Calculated properties

- HfFeRhIn (space group P-42m): SOGGA (remark: doubtful: it includes the strain energy of another functional's geometry) ΔE vs. F-43m order -6.359 meV/atom
- tetragonal ZrIrCuAl (space group P4<sub>2</sub>/mmc): RPA@r2SCAN ΔE vs. F-43m order 69.16 meV/atom
- LiNbCoAl (space group P4/nmm): MS0 (remark: doubtful: it includes the strain energy of another functional's geometry) ΔE vs. F-43m order 245.4 meV/atom
- cubic YScZnIn (space group P-43m): DFT-LDA (remark: doubtful: it includes the strain energy of another functional's geometry) ΔE vs. F-43m order -10.22 meV/atom
- tetragonal MnIrCoAl (space group P4<sub>2</sub>/mmc): RPA@PBEsol (remark: doubtful: it includes the strain energy of another functional's geometry) ΔE vs. F-43m order 10.05 meV/atom
- rhombohedral SnSiO<sub>4</sub> (space group R3m): MACE-MPA-0 (machine-learned potential) (remark: doubtful: the cells may differ in a second way, such as a distortion that only some of them made, so their differences needn't come from the stated change) ΔE vs. F-43m order -53.12 meV/atom
- tetragonal TaNbWMo (space group P4/nmm): RPA@r2SCAN ΔE vs. F-43m order 5.318 meV/atom
- tetragonal MgScCuZn (space group P4<sub>2</sub>/mmc): r²SCAN (remark: doubtful) ΔE vs. F-43m order 76.82 meV/atom
- LiNbIrAl (space group P-42m): HSE (remark: doubtful: it includes the strain energy of another functional's geometry) ΔE vs. F-43m order 136.6 meV/atom
- tetragonal MgZrRuRh (space group P4/nmm): GGA-PBEsol (remark: doubtful) ΔE vs. F-43m order 5.603 meV/atom
- cubic MnRhCoAl (space group P-43m): r²SCAN ΔE vs. F-43m order 19.78 meV/atom, Voigt-Reuss-Hill Poisson ratio ν<sub>VRH</sub> 0.255, longitudinal wave speed c<sub>L</sub> in a polycrystal 6.099 km s⁻¹, transverse sound velocity v<sub>t</sub> of the polycrystalline aggregate 3.500 km s⁻¹, elastic-constant Debye temperature T<sub>D</sub> 494.8 K
- cubic CdScPdNi (space group P-43m): AM05 (remark: doubtful: it includes the strain energy of another functional's geometry) ΔE vs. F-43m order 25.04 meV/atom
- cubic TiMnIrRu (space group P-43m): HSE03 (remark: doubtful: it includes the strain energy of another functional's geometry) ΔE vs. F-43m order -17.60 meV/atom
- tetragonal HfCoPdIn (space group P4/nmm): r²SCAN (remark: doubtful: it includes the strain energy of another functional's geometry) ΔE vs. F-43m order -28.04 meV/atom
- tetragonal TaCoGe (space group P4<sub>2</sub>/mmc): MACE-MPA-0 (machine-learned potential) ΔE vs. F-43m order 223.2 meV/atom
- tetragonal AgSnBi (space group P4<sub>2</sub>/mmc): r²SCAN (remark: doubtful) ΔE vs. F-43m order -15.20 meV/atom
- tetragonal IrRhZnAl (space group P4<sub>2</sub>/mmc): r²SCAN ΔE vs. F-43m order 13.16 meV/atom
- cubic ScNbMnFe (space group P-43m): TM (remark: doubtful: it includes the strain energy of another functional's geometry) ΔE vs. F-43m order -24.29 meV/atom
- tetragonal ZrRuFeSn (space group P4/nmm): HSE (remark: doubtful: it includes the strain energy of another functional's geometry) ΔE vs. F-43m order 5.650 meV/atom
- tetragonal TiCoNiAl (space group P4<sub>2</sub>22): HISS (remark: doubtful: it includes the strain energy of another functional's geometry) ΔE vs. F-43m order 457.4 meV/atom
- ZrNH (space group P42/mmc): HSE (remark: doubtful: it includes the strain energy of another functional's geometry) ΔE vs. F-43m order 285.4 meV/atom
- tetragonal BaSrZrTaO<sub>6</sub> (space group P4<sub>2</sub>/mmc): HSE (remark: doubtful: it includes the strain energy of another functional's geometry) ΔE vs. F-43m order -2.261 meV/atom
- tetragonal TiPtGe (space group P4<sub>2</sub>/mmc): PET-OMat-S (machine-learned potential) ΔE vs. F-43m order 269.6 meV/atom
- tetragonal TaCoNiGa (space group P4/nmm): r²SCAN (remark: doubtful: it includes the strain energy of another functional's geometry) ΔE vs. F-43m order -68.63 meV/atom
- tetragonal LiScPdGe (space group P4/nmm): PET-OMat-S (machine-learned potential) ΔE vs. F-43m order 214.7 meV/atom
- tetragonal CaTiIrAl (space group P4<sub>2</sub>22): r²SCAN ΔE vs. F-43m order 103.8 meV/atom
- tetragonal TaTcIrAl (space group P4/nmm): HSE (remark: doubtful: it includes the strain energy of another functional's geometry) ΔE vs. F-43m order 62.27 meV/atom
- tetragonal Ni<sub>6</sub>InGaN (space group P4<sub>2</sub>/mmc): SCAN+rVV10 (remark: doubtful: it includes the strain energy of another functional's geometry) ΔE vs. F-43m order -14.01 meV/atom
- tetragonal HfIrSb (space group P4<sub>2</sub>/mmc): r2SCAN+SOC (remark: doubtful: it includes the strain energy of another functional's geometry) ΔE vs. F-43m order 380.9 meV/atom
- CaHF (space group P4/nmm): RPA@r2SCAN ΔE vs. F-43m order -4.871 meV/atom
- tetragonal NaPrRuH<sub>6</sub> (space group P4/nmm): r²SCAN (remark: doubtful: it includes the strain energy of another functional's geometry) ΔE vs. F-43m order 14.53 meV/atom
- tetragonal TaCoSi (space group P-42m): LDA (VWN) (remark: doubtful: it includes the strain energy of another functional's geometry) ΔE vs. F-43m order 349.9 meV/atom